Calculated properties

Q: What does r2SCAN+rVV10 give for As2TeSe2 [R-3m]?
A: The volume is 24.7 Å³/atom.

Q: What does r2SCAN+rVV10 give for Rb2Mg2Te3 [Pnma]?
A: The volume is 36.5 Å³/atom.

Task: estimate the r2SCAN+rVV10 result for Cs4V2O7 [C2/m].
Answer: volume 21.2 Å³/atom

Q: What does r²SCAN give for BaY2Se3 [P-3m1]?
A: The volume is 27.2 Å³/atom.